Simulation summary

Task: estimate the PBE0-D3(BJ)//ωB97X-D3(BJ) result for the gas-phase ligand exchange Hf(N(CH3)2)4 + AlH(CH3)2 → HfH(N(CH3)2)3 + Al(N(CH3)2)(CH3)2 (remark: not checked against measurements).
Answer: enthalpy of reaction at 298 K -0.2 kJ mol⁻¹

Q: What does r²SCAN-D4//ωB97X-D3(BJ) give for gas-phase ligand exchange between GeCl4 and SiF4 to form GeCl3F and SiClF3 (remark: not checked against measurements)?
A: The enthalpy of reaction at 298 K is 56.5 kJ mol⁻¹.